First-principles data

Pd2ZrSi in No. 63
functional: r2SCAN meta-GGA
absorption of a small sphere in water (400 to 700 nm): 14 μm²/μm³
absorption of a small sphere in water (700 to 1350 nm): 4.8 μm²/μm³

Ca3Hg2In in P4/mmm
functional: r2SCAN meta-GGA
mean Bader charge (Ca): 1.34 e
mean Bader charge (Hg): -1.38 e
mean Bader charge (In): -1.27 e

AgGaCl5 in C2/c
functional: r2SCAN+rVV10
distance to the next valence band of its spin: 0.00 eV

NbW4Cr in No. 123
functional: r2SCAN meta-GGA
quadrupole coupling size (Cr): 5.93 MHz
highest NQR line (Cr): 2.96 MHz

barium cobalt arsenate in No. 148
functional: r2SCAN+U
elastic constant (C15): -2.4 GPa

Zr2FeIn in No. 123
functional: r2SCAN meta-GGA
colour CIELAB (L*): 78
colour CIELAB (a*): -1
colour CIELAB (b*): 1
colour CIELAB (C*): 2

TiTaNiAu in P4mm
functional: r2SCAN meta-GGA
electrons per atom (filled shells, Ti 3d): 2.9
band centre from the Fermi level (filled shells, Ti 3d): -1.89 eV
electrons per atom (filled shells, Ta 5d): 4.1
band centre from the Fermi level (filled shells, Ta 5d): -2.42 eV
electrons per atom (filled shells, Ni 3d): 8.8
band centre from the Fermi level (filled shells, Ni 3d): -2.10 eV

C11H11NO6 in No. 2
functional: HSE06 hybrid DFT
calculated band gap: 3.89 eV